Calculated properties

At the r2SCAN+rVV10 level, aluminum nitride (11-20)/magnesium titanate (01-12) shows a work per unit area to separate the interface into two free surfaces of 3.13 J/m^2, a shortest film–substrate distance of 1.80 Å and an interface dipole Δ of 0.586 eV. At the r2SCAN+rVV10 level, P63/mmc V2GaC(10-10) on P-4m2 AlInAs2(100) [zincblende (110)] shows a shortest film–substrate distance of 2.52 Å and an interface dipole Δ of -0.0916 eV.